Calculated properties

cubic AlP, Ga on the Al site (GaAl), with 1 × 10²⁰ cm⁻³ of charge-neutral defects / HSE06 (partly with r2SCAN force constants) + T-matrix and Boltzmann transport (remark: the same calculation in r2SCAN missed its lab check) / reduction of the lattice thermal conductivity at 300 K: 41 % / added thermal resistivity at 300 K: 6.5 m K/kW
monoclinic Ga2O3, Zr on the Ga site (ZrGa), 1×10²⁰ defects per cm³ on octahedral gallium sites, each of charge +1, ignoring scattering by free electrons and holes, mean over crystal directions / r2SCAN + T-matrix and Boltzmann transport (remark: this method missed its lab check on dopants that give free carriers; the defect's scattering is probably a little low; probably a little high, from the phonon mesh) / reduction of the lattice thermal conductivity at 300 K: 14 % / added thermal resistivity at 300 K: 8.7 m K/kW